Formula; Symmetry; Theory; Result; experimental value
Pb2MgF6; R3; r2SCAN+rVV10; "density 6.95 g/cm³; cohesive energy 4.41 eV/atom"; -
Ni5Al2Si; I4/mmm; r2SCAN; formation energy -0.49 eV per atom; -
cotunnite-type thorium oxide; -; HSE06; net magnetic moment 0.00 μB per atom; -
K3U4O12; P4mm; r2SCAN+U; "largest atomic moment 0.93 μB; magnetisation 0.00 T; lead of parallel spins over the best other order -14 meV per magnetic atom"; -
Ti2ClF5; Cm; r2SCAN+U; formation energy -3.36 eV per atom; -
BaCaMn2O6; P-62c; r2SCAN+U; formation energy -2.49 eV per atom; -
Na2AgAuS2; C2/c; PBEsol; volume 22.4 Å³ per atom; -
MgGa2; P63/mmc; PBE; bulk modulus 49 GPa; -
Rb5In4I9; P4; r2SCAN; formation energy -1.15 eV per atom; -
scheelite-type rubidium perrhenate; -; r2SCAN with spin-orbit coupling; "spin splitting at the valence edge in r2SCAN 0.000 meV; Rashba coefficient of the valence edge in r2SCAN 0.00 eV Å; spin splitting at the conduction edge in r2SCAN 0.000 meV; Rashba coefficient of the conduction edge in r2SCAN 0.00 eV Å; valley splitting of the valence edge in r2SCAN 0.000 meV"; -
MoTcF7; Cmmm; r2SCAN+U; "largest atomic moment 1.55 μB; magnetisation 0.00 T; lead of parallel spins over the best other order -94 meV per magnetic atom"; -
LiSiBO4; I-4; r2SCAN; "density 2.77 g/cm³; energy above competing phases -8 meV/atom; cohesive energy 6.17 eV/atom"; -
SrAl2O4; Ama2; r2SCAN; formation energy -3.31 eV per atom; SrAl2O4 (α, P21): formation enthalpy -2338.9 kJ/mol (298 K)
Bi2CuO2Br3; P4/nmm; vdW-DF3-opt2; "density 7.36 g/cm³; energy above competing phases 16 meV/atom"; -
1:2 ordered perovskite barium calcium tantalate; -; r2SCAN; "shear modulus 83 GPa; Young's modulus 206 GPa"; -
LiRuF6; R-3; r2SCAN; volume 12.3 Å³ per atom; -